Calculated properties

compound, symmetry, case, theory, remark, isotropic component of the ¹⁷⁷Hf hyperfine tensor [MHz], dipolar ¹⁷⁷Hf hyperfine coupling constant T (A∥ = a_iso + 2T) [MHz]
monoclinic HfO2, P21/c, "S on O's site next to Sc on Hf's site, charge 0, spin 1/2, on the O site with 3 Hf at a mean 2.08 Å, about C1 symmetry, nucleus: Hf with 6 O at 2.07 to 2.19 Å and 1 S at 2.44 Å, 2.44 Å from the atom with the most spin", DFT-HSE06, this charge is never the stable one; the isotropic part lacks core polarization, -14.7, -0.68
ordered Hf₀.₅Zr₀.₅O₂, "Pc, monoclinic", "tantalum–lanthanum defect pair (TaHf–LaHf), polar orthorhombic phase, Hf and Zr in alternate (001) planes, charge +1, spin 1/2, about C1 symmetry, nucleus: Hf with 7 O at 2.03 to 2.26 Å, 2.1 Å from the atom with the most spin", DFT-HSE06, "a lower, rearranged state exists; the isotropic part lacks core polarization", -25.6, -0.90